compound & space group & system & functional & result \\
\hline
FeCo3Ge & R-3m, #166 & double counting: fixed, bands: pbesol, kelvin: 600 & PBEsol+DMFT at 600 K with a fixed double counting, paramagnetic & calculated paramagnetic-phase band gap from dynamical mean-field theory 0.0 eV; maximum single-axis long-lived local moment of the paramagnetic phase from DMFT 2.59 Bohr magnetons; maximum instantaneous local moment along a single axis (DMFT) 2.79 Bohr magnetons \\
Mg2Co5B4 & Pbam, #55 & double counting: fixed, bands: r2scan, kelvin: 600 & r²SCAN+DMFT at 600 K with a fixed double counting, paramagnetic & calculated paramagnetic-phase band gap from dynamical mean-field theory 0.0 eV; correlation-induced mass enhancement calculated with DMFT 1.45; coefficient of the T-linear electronic heat capacity per formula unit in DMFT 24.0 mJ/(mol K²); maximum single-axis long-lived local moment of the paramagnetic phase from DMFT 0.24 Bohr magnetons; maximum instantaneous local moment along a single axis (DMFT) 1.41 Bohr magnetons \\
Y4Ni3Sn4 & R3, #146 & double counting: fixed, kelvin: 600 & PBEsol+DMFT at 600 K with a fixed double counting, paramagnetic & calculated paramagnetic-phase band gap from dynamical mean-field theory 0.0 eV; correlation-induced mass enhancement calculated with DMFT 1.12; coefficient of the T-linear electronic heat capacity per formula unit in DMFT 17.2 mJ/(mol K²); maximum single-axis long-lived local moment of the paramagnetic phase from DMFT 0.10 Bohr magnetons; maximum instantaneous local moment along a single axis (DMFT) 1.00 Bohr magnetons \\
Co6Si2B & P-62m, #189 & - & r²SCAN+DMFT at 600 K with a fixed double counting, paramagnetic & calculated paramagnetic-phase band gap from dynamical mean-field theory 0.0 eV; maximum instantaneous local moment along a single axis (DMFT) 1.42 Bohr magnetons; maximum single-axis long-lived local moment of the paramagnetic phase from DMFT 0.38 Bohr magnetons \\
Sc4Ni3Pb4 & R3, #146 & - & PBEsol+DMFT at 600 K with a fixed double counting, paramagnetic & calculated paramagnetic-phase band gap from dynamical mean-field theory 0.0 eV; correlation-induced mass enhancement calculated with DMFT 1.06; coefficient of the T-linear electronic heat capacity per formula unit in DMFT 18.0 mJ/(mol K²); maximum instantaneous local moment along a single axis (DMFT) 0.99 Bohr magnetons; maximum single-axis long-lived local moment of the paramagnetic phase from DMFT 0.00 Bohr magnetons \\
Nb2Fe3Co & P63/mmc, #194 & double counting: fixed, kelvin: 600 & r²SCAN+DMFT at 600 K with a fixed double counting, paramagnetic & calculated paramagnetic-phase band gap from dynamical mean-field theory 0.0 eV \\
Fe3CoGa & Cm, #8 & - & r²SCAN+DMFT at 600 K with a fixed double counting, paramagnetic & calculated paramagnetic-phase band gap from dynamical mean-field theory 0.0 eV; maximum instantaneous local moment along a single axis (DMFT) 2.59 Bohr magnetons; long-time μ_loc (DMFT) 2.28 Bohr magnetons \\
Mn2FeGa & Imm2, #44 & - & r²SCAN+DMFT at 600 K with a fixed double counting, paramagnetic & calculated paramagnetic-phase band gap from dynamical mean-field theory 0.0 eV; maximum instantaneous local moment along a single axis (DMFT) 3.03 Bohr magnetons; maximum single-axis long-lived local moment of the paramagnetic phase from DMFT 2.58 Bohr magnetons \\
manganese orthovanadate (Mn3V2O8) & Cmce, #64 & u: 3.5, double counting: following, bands: pbesol, kelvin: 600 & PBEsol+DMFT at 600 K with U = 3.5 eV, paramagnetic & calculated paramagnetic-phase band gap from dynamical mean-field theory 2.17 eV; maximum single-axis long-lived local moment of the paramagnetic phase from DMFT 4.71 Bohr magnetons; maximum instantaneous local moment along a single axis (DMFT) 4.74 Bohr magnetons \\
Ti2NbPd & P4/mmm, #123 & - & PBEsol+DMFT at 600 K with a fixed double counting, paramagnetic & calculated paramagnetic-phase band gap from dynamical mean-field theory 0.0 eV; correlation-induced mass enhancement calculated with DMFT 1.13; coefficient of the T-linear electronic heat capacity per formula unit in DMFT 8.9 mJ/(mol K²); instantaneous local moment (DFT+DMFT) 1.752 Bohr magnetons; long-time μ_loc (DMFT) 0.12 Bohr magnetons \\
TiGa2 & I41/amd & u: 5.1, double counting: fixed, bands: pbesol, kelvin: 600 & PBEsol+DMFT at 600 K with U = 5.1 eV and a fixed double counting, paramagnetic & calculated paramagnetic-phase band gap from dynamical mean-field theory 0.0 eV; correlation-induced mass enhancement calculated with DMFT 1.19; coefficient of the T-linear electronic heat capacity per formula unit in DMFT 2.5 mJ/(mol K²); maximum single-axis long-lived local moment of the paramagnetic phase from DMFT 0.10 Bohr magnetons; maximum instantaneous local moment along a single axis (DMFT) 1.649 Bohr magnetons \\
TaCo2Pd & R-3m, #166 & u: 5.1, double counting: fixed, kelvin: 600 & PBEsol+DMFT at 600 K with U = 5.1 eV and a fixed double counting, paramagnetic & calculated paramagnetic-phase band gap from dynamical mean-field theory 0.0 eV; correlation-induced mass enhancement calculated with DMFT 1.40; coefficient of the T-linear electronic heat capacity per formula unit in DMFT 14.7 mJ/(mol K²); maximum single-axis long-lived local moment of the paramagnetic phase from DMFT 0.30 Bohr magnetons; maximum instantaneous local moment along a single axis (DMFT) 1.46 Bohr magnetons \\
Mn3Ni9Ga4 & P4/mmm & - & PBEsol+DMFT at 600 K with a fixed double counting, paramagnetic & calculated paramagnetic-phase band gap from dynamical mean-field theory 0.0 eV; maximum instantaneous local moment along a single axis (DMFT) 3.65 Bohr magnetons; maximum single-axis long-lived local moment of the paramagnetic phase from DMFT 3.49 Bohr magnetons \\
Fe5B2 & Cmmm & - & PBEsol+DMFT at 600 K with a fixed double counting, paramagnetic & calculated paramagnetic-phase band gap from dynamical mean-field theory 0.0 eV; instantaneous local moment (DFT+DMFT) 2.468 Bohr magnetons; long-time μ_loc (DMFT) 2.01 Bohr magnetons \\
Sr3Ni7N4 & Immm, #71 & - & PBEsol+DMFT at 600 K with a fixed double counting, paramagnetic & calculated paramagnetic-phase band gap from dynamical mean-field theory 0.0 eV; correlation-induced mass enhancement calculated with DMFT 2.02; coefficient of the T-linear electronic heat capacity per formula unit in DMFT 76.9 mJ/(mol K²); maximum instantaneous local moment along a single axis (DMFT) 1.08 Bohr magnetons; maximum single-axis long-lived local moment of the paramagnetic phase from DMFT 0.45 Bohr magnetons \\
Fe2ReAl & P4/mmm, #123 & - & PBEsol+DMFT at 600 K with a fixed double counting, paramagnetic & calculated paramagnetic-phase band gap from dynamical mean-field theory 0.0 eV; correlation-induced mass enhancement calculated with DMFT 2.61; coefficient of the T-linear electronic heat capacity per formula unit in DMFT 41.5 mJ/(mol K²); maximum instantaneous local moment along a single axis (DMFT) 1.95 Bohr magnetons; maximum single-axis long-lived local moment of the paramagnetic phase from DMFT 1.00 Bohr magnetons \\